Calculated properties

[DFT (PBEsol)] YRu5Al7 (Imm2), (101) slab: specific surface energy = 1.9 J/m^2
[r2SCAN meta-GGA] Y2CuAl3 (P6_3/mmc), (10-10) slab: specific surface energy = 1.3 J/m^2
[r2SCAN meta-GGA] Hf3RhB4 (Pmmm): calculated density = 12.08 g/cm3, energy relative to the most stable decomposition products = 42 meV atom⁻¹, cohesive energy E_c = 7.16 eV per atom, total DOS at the Fermi energy = 0.30 per eV per atom
[r2SCAN meta-GGA] MnFeGa2 (P4/mmm), (111) slab: workfunction = 4.6 eV
[r2SCAN+U] Ni11Fe2O14 (P-1), (2-12) slab: specific surface energy = 1.1 J/m^2
[HSE06 hybrid DFT] lithium iron dioxide (P6_3mc): maximum local magnetic moment = 4.03 μB, J_s = 0.00 T, min(E_non-FM) − E_FM = -2 meV per magnetic atom [measured: LiFeO2 (tetragonal, I41/amd): ordered moment = 4.5 μB (for Fe, 77 K)]
[the study of doping limits (r2SCAN, against HSE06's band edges)] LiAgCuMg4In2AlS10 (C2): n-type doping limit below the CBM = 0.69 eV, p-type Fermi-level pinning energy above the valence-band maximum = 0.87 eV, minimum of the electron and hole doping limits = 0.69 eV
[r2SCAN+rVV10] Li4C3 (C2/m): E_form = -0.1 eV per atom
[r2SCAN meta-GGA] Si9O2N6 (P2_1), (10-3) slab: E_vac − E_VBM = 5.1 eV
[HSE06 hybrid DFT] Pb15NiS32 (C2): theoretical band gap E_g = 0.8 eV
[r2SCAN meta-GGA] Cu3In (P63/mmc): E_form = 0.0 eV per atom
[HSE06 hybrid DFT] YMgTa2N5 (Cmcm): cell volume per atom = 11 Å3/atom
[r2SCAN meta-GGA] In3W2Se7 (P-6): calculated density = 6.48 g/cm3, energy relative to the most stable decomposition products = 21 meV atom⁻¹, cohesive energy E_c = 4.03 eV per atom
[r2SCAN meta-GGA] KZr2N3 (I4/mmm): E_form = -1.5 eV per atom
[r2SCAN meta-GGA] La7Mg5Hf3TaO24 (P1), (101) slab: specific surface energy = 1.3 J/m^2
[r2SCAN meta-GGA] MnCo6Ni6B (R-3), (02-21) slab: specific surface energy = 2.2 J/m^2
[r2SCAN+rVV10] Cs2Ba2SrO4 (P-3m1): bulk modulus = 35 GPa
[r2SCAN meta-GGA] Ti6C2O (P4_2/mnm): net magnetic moment μ = 0.0 μB/atom
[DFT (PBEsol)] ZrTaN3 (Cmcm): calculated density = 9.50 g/cm3, energy relative to the most stable decomposition products = -34 meV atom⁻¹, total DOS at the Fermi energy = 0.06 per eV per atom
[PBEsol against the same mixture relaxed again] TaRu3C (Pm-3m), compare: mixture: PBEsol energy relative to the mixture of competing phases = 181 meV atom⁻¹
[BEEF-vdW, on RPBE's structures] Ir3PtSn4 (Pmna), (010) surface: ΔE_ads of H* (DFT, BEEF-vdW) = -0.58 eV
[r2SCAN meta-GGA] Nb4Rh17Te4 (C222): calculated density = 10.08 g/cm3, energy relative to the most stable decomposition products = 42 meV atom⁻¹, cohesive energy E_c = 5.58 eV per atom, total DOS at the Fermi energy = 0.58 per eV per atom
[r2SCAN meta-GGA] PoO2 (Fm-3m): bulk modulus = 185 GPa
[HSE06 hybrid DFT] double perovskite Pb2MgTeO6 (R-3): theoretical minimum direct energy gap = 4.33 eV, bandgap calculated with spin–orbit coupling (SOC) = 3.93 eV
[r2SCAN+rVV10] BaB4 (I4/mmm): average surface energy γ_avg of the Wulff particle = 0.86 J/m^2, area fraction of the dominant facet family in the Wulff shape = 64 %, flatness of the Wulff polyhedron = 4.06, Wulff shape elongation = 1, sphericity of the equilibrium crystal shape = 0.68, nanoparticle formation energy (size 5 nm) = -0.287 eV per atom
[r2SCAN+U] InCrTeO6 (P-31c): cell volume per atom = 11 Å3/atom
[HSE06 hybrid DFT] Li24Hf12AsN23 (P31m): bandgap calculated with spin–orbit coupling (SOC) = 2.39 eV
[r2SCAN+U+rVV10] α-vanadium oxysulfate (P4/n), (001) slab: specific surface energy = 0.3 J/m^2
[r2SCAN+rVV10, with faces that a learned potential relaxed and DFT didn't] LiSi3As3 (P6_3/m): nanoparticle formation energy ΔE_f at a size of 5 nm, using slab models relaxed only with a machine-learned interatomic potential = -0.121 eV per atom
[r2SCAN meta-GGA] WIr (Pmma): calculated density = 20.89 g/cm3, energy relative to the most stable decomposition products = 100 meV atom⁻¹, cohesive energy E_c = 7.75 eV per atom, total DOS at the Fermi energy = 0.59 per eV per atom
[HSE06 hybrid DFT] Bi4TeS5 (P2/m): theoretical minimum direct energy gap = 1.47 eV
[r2SCAN meta-GGA] MnCo (Pm-3m): cell volume per atom = 11 Å3/atom